VMnCoSi (F-43m), (110) surface, 7.9 Å film by PBEsol → magnetic moment per atom 0.02 Bohr magnetons per atom
Mn-Co-Al compound MnCo₂Al, (110)-oriented slab, ~10 Å thick, outermost Al replaced by Sn by r2SCAN → magnetic moment per atom 1.23 Bohr magnetons per atom